We ran r2SCAN on tetragonal SnLaSe in #129 and found that its electronic density of states near the Fermi level (within about 0.4 eV) is 0.432 states/eV per atom. We ran HSE06 on monoclinic In5NP3Sb in #8 and found that its electronic density of states near the Fermi level (within about 0.4 eV) is 0.059 states/eV per atom.